Computed values

Within r²SCAN, an O atom (of a hydroxyl; neighbours Ga at 1.86 Å (which has 4 O), Zn at 1.97 Å (4 O); H at 1.018 Å; 1.02 Å from the defect) at interstitial H (charge +1; as a hydroxyl; nearest metals Ga at 2.2 Å, Zn at 2.3 Å, Zn at 2.3 Å, Zn at 2.7 Å and Zn at 2.8 Å) in amorphous InGaZnO_x (In/Ga/Zn molar ratio 1/3/6) (remark: such values missed their lab check; a learned potential made the glass; includes a lasting rearrangement of the glass) is found to have a C_Q (e²qQ/h) of ¹⁷O of 6.00 MHz and an EFG asymmetry parameter η of 0.05.